Computed values

low-density amorphous InGaZnO4 (5.24 g/cm³), Ga atom (neighbours O at 1.83, 1.85 and 1.94 Å; H at 1.59 Å; nearest metal Ga at 3.02 Å; 1.59 Å from the defect) at an O vacancy holding one H (charge +1; as H on metal; the missing O was bonded to 2 Ga and 1 Zn; nearest metals Ga at 1.8 Å, Zn at 2.0 Å, Ga at 2.7 Å, Zn at 3.1 Å and Zn at 3.6 Å) | HSE06 ΔSCF on r2SCAN geometries (remark: not checked against measurements; a learned potential made the glass; without the cell's charged background, about 0.2 eV higher per unit of positive charge) | Ga 2p core-level binding energy shift relative to the Ga average in the defect-free film 0.28 eV